With DFT (PBEsol), we obtain for the (010) facet of monoclinic AlBN$_{2}$ (No. 8) (4.1 Å thick layer) an E$_{surf}$ of 2.1 J/m².

Calculations on the (11$\bar{2}$0) facet of rhombohedral ZnSnPAs (No. 160) (6.2 Å thick layer) with DFT (PBE) yield a vacuum work function of 5.1 eV.

Calculations on a (001) film of CuAuSn (about 13 Å thick ({001} on the underlying tetragonal axes), with Pb for the outermost Sn) with DFT (PBE) (remark: doubtful) yield a density of electronic states g(E) within roughly 0.2 eV on either side of the Fermi level of 0.420 states/eV per atom.

Calculations on the (11$\bar{2}$0) facet of rhombohedral AuFeSe$_{2}$ (No. 160) (6.2 Å thick layer) with DFT (PBE) (remark: doubtful: the cells may differ in a second way, such as a distortion that only some of them made, so their differences needn't come from the stated change) yield an average nearest-neighbor distance of 2.395 Å, an extent of the slab's atomic coordinates along the surface normal of 4.945 Å and a shortest interatomic distance of 2.337 Å.